r²SCAN on r²SCAN+rVV10 geometries gives a C atom (bonded to 3 H and C; one of 2 alike) of intact adsorbed GaMe2(OiPr) on α-cristobalite SiO$_2$(101) slab with single (Q3) silanols at a coverage of 4.9 nm⁻² (coverage 0.61 per nm²) a Bader effective charge of carbon in the ground state of 0.00 e, a Bader charge on C in the core-hole state, including the charge of the hole of -1.10 e, an adsorbate Bader electron gain in the core-hole state (overstates charge transfer) of 0.06 and a max–min spread in initial-state C 1s chemical shifts among like atoms of 0.30 eV.

r²SCAN on r²SCAN+rVV10 geometries gives a C atom (bonded to H and 2 C; one of 2 alike) of intact adsorbed thiophene on HfO$_2$($\bar{1}$11) (monoclinic, clean surface) (coverage 0.76 per nm²) a Bader effective charge of carbon in the ground state of 0.07 e, a Bader charge on C in the core-hole state, including the charge of the hole of -1.22 e, an adsorbate Bader electron gain in the core-hole state (overstates charge transfer) of 0.14 and a max–min spread in initial-state C 1s chemical shifts among like atoms of 0.21 eV.